## Mo(CO)6 on the OH/H-terminated Si0.5Ge0.5(100) surface (OH on each dimer's Si, H on its Ge, on alternate sides of the row), undissociated, 0.82 molecules/nm²
r2SCAN+rVV10 results
remark: one random arrangement of the alloy
shortest O-H···O hydrogen bond length, from surface H to acceptor O: 2.24 Å

## aniline adsorbed on Ge(100)-(2×1), with one SH and one H on each dimer, and every SH on the same side of the row, coverage 0.78 per nm², intact
r2SCAN+rVV10 results
minimum H-bond length, adsorbate N-H···S (H···acceptor distance): 2.60 Å